* GaCr4Se8 (F-43m): r²SCAN net magnetic moment μ 0.85 μB per atom